Simulation summary

Formula  Symmetry  Method  Remark  Mixing enthalpy with respect to Fd-3m Mg<sub>2</sub>SiSe<sub>4</sub> and Fd-3m Mg<sub>2</sub>GeSe<sub>4</sub> [meV per atom]
GeMg<sub>4</sub>Se<sub>8</sub>Si  F-43m  PBEsol+D3  doubtful: it includes the strain energy of another functional's geometry  1.132